We ran r²SCAN on HSE06 geometries on a Ta atom occupying a Hf lattice site in hafnium dioxide (HfO2) (space group Pca2_1) (charge -1, spin 1, about C1 symmetry, nucleus: O with 3 Hf at 2.11 to 2.22 Å and 1 Ta at 2.19 Å, 2.19 Å from the atom with the most spin) (remark: the electron may be partly the host's own) and found that its ¹⁷O quadrupolar coupling constant CQ is -1.66 MHz and its ∫(ρ↑ − ρ↓) dV over the atom's Voronoi cell is 0.073 electrons.

When monoclinic (P21/c) HfO2 with La on 6.25% of the cation sites and P on 6.25% of the cation sites (stress-free, one quasi-random Hf28La2P2O64 cell) is calculated with HSE06 (remark: not checked against measurements), the computed E_gap (counting any defect levels) is 5.61 eV.